{"compound": "Co₃Hf₂Si₄", "space_group": "P2₁/c", "system": "(001) slab, d_slab = 4.8 Å", "method": "PBEsol", "DOS near E_F (about ±0.2 eV) [states/eV per atom]": 0.774}
{"compound": "Pt₃Co", "space_group": "R3̄m", "system": "(112̄0) slab, d_slab = 5.4 Å", "method": "optB88-vdW", "DOS near E_F (about ±0.2 eV) [states/eV per atom]": 1.450, "spin polarisation near the Fermi level [%]": -20.85, "largest single-site spin moment (m_max) [μ_B]": 2.091}
{"compound": "Sc₂MgBr₆", "space_group": "C2/m", "system": "nanosheet, 1-layer slab", "method": "r²SCAN+D3(BJ)", "DOS near E_F (about ±0.2 eV) [states/eV per atom]": 0.649}
{"compound": "Sn₃ScMg₂", "space_group": "Cmmm", "system": "(010) slab, d_slab = 21.4 Å", "method": "LDA", "DOS near E_F (about ±0.2 eV) [states/eV per atom]": 0.464}
{"compound": "CoCdOS", "space_group": "P4/nmm", "system": "(100) slab, d_slab = 11.2 Å", "method": "HSE06", "remark": "doubtful: the run may have ended in a false, metastable or unconverged electronic or spin state", "DOS near E_F (about ±0.2 eV) [states/eV per atom]": 0.160, "spin polarisation near the Fermi level [%]": -4.01}
{"compound": "Pd₂Te₃", "space_group": "P3̄m1", "method": "HISS", "DOS near E_F (about ±0.2 eV) [states/eV per atom]": 0.455}
{"compound": "Zn₄CuIr₃", "space_group": "I4/mmm", "system": "(100) slab, d_slab = 10.5 Å", "method": "PBEsol", "DOS near E_F (about ±0.2 eV) [states/eV per atom]": 0.452}
{"compound": "Sc4AsSe4", "space_group": "I4/m", "system": "(001) surface, 8.1 Å film", "method": "PBEsol", "DOS near E_F (about ±0.2 eV) [states/eV per atom]": 0.327}